## amorphous HfO2 bearing 6.7 fluorine atoms per square nanometer, reaction [C6H6N]H* + Ru(EtCp)2 → [C6H6N]Ru(EtCp)* + EtCpH (Ru(EtCp)2 = bis(ethylcyclopentadienyl)ruthenium) at a full inhibitor layer of aniline (bound by aniline → aniline*; 3.3 per nm²), less one molecule per cell,, 1.19 nm² supercell, gas pressure 10 Pa
transition-state theory on HSE06-D3(BJ)//r2SCAN+rVV10 results
remark: not checked against measurements; one patch of a glass that a learned potential made; other bonds change too; the slab has a lower form; with estimated vibrations
Arrhenius activation energy of the gaseous product's desorption step, 250 °C: 0.77 eV
log10 of the first-order rate constant for desorption of the gaseous product in s⁻¹ at 250 °C: 10.8

## NH2/NH-terminated amorphous Si3N4 (4.3 NH2/nm², 4.3 NH/nm²), reaction N-H* + Y(MeCp)3 → N-Y(MeCp)2* + MeCpH (Y(MeCp)3 = tris(methylcyclopentadienyl)yttrium), 1.16 nm² supercell, gas pressure 10 Pa
transition-state theory on HSE06-D3(BJ)//r2SCAN+rVV10 results
remark: not checked against measurements; its edge-sharing tetrahedra may be unusually reactive; one patch of a glass that a learned potential made; the reference surface relaxed to a lower form; the slab has a lower form
Arrhenius activation energy of the gaseous product's desorption step, 250 °C: 0.70 eV
log10 of the first-order rate constant for desorption of the gaseous product in s⁻¹ at 250 °C: 10.4

## a-SiO2 in the dried state (surface concentration of free OH: 1.4/nm²) with Si sites that are strained and exposed, reaction C6H6N* + H2 → aniline + H* at a full inhibitor layer of aniline (bound by aniline → C6H6N* + H*; 1.4 per nm²), 1.45 nm² supercell, gas pressure 10 Pa
transition-state theory on rev-vdW-DF2//r2SCAN+rVV10 results
remark: r2SCAN+rVV10 missed its lab check on layers' densities and losses; one patch of a glass that a learned potential made; the slab has a lower form
Arrhenius activation energy of the gaseous product's desorption step, 250 °C: 0.37 eV
log10 of the first-order rate constant for desorption of the gaseous product in s⁻¹ at 250 °C: 12.4

## Si0.5Ge0.5(100), with OH on each dimer's Si and H on its Ge, on alternate sides of the row, reaction O-H* + MoCl5 → O-MoCl4* + HCl, 1.22 nm² cell, gas at 10 Pa
transition-state theory on optB88-vdW//r2SCAN+rVV10 results
remark: not checked against measurements; one random arrangement of the alloy
Arrhenius activation energy of the gaseous product's desorption step, 250 °C: 0.29 eV
log10 of the first-order rate constant for desorption of the gaseous product in s⁻¹ at 250 °C: 12.7